First-principles data

compound  case  method  remark  reaction energy per molecule (from the uncoated surface and the gas, negative if favourable) [eV]
α-quartz SiO2(0001) slab with a geminal hydroxyl coverage of 9.7 OH/nm²  ordered monolayer of the aminosilane C16H21NSi (O-H* + R-SiMe2(NMe2) → O-SiMe2R* + HNMe2, R = biphenyl-4-yl), areal density 2.44 nm⁻², 2-molecule supercell  BEEF-vdW on rev-vdW-DF2 geometries  not checked against measurements; includes a rearrangement of the surface  -0.85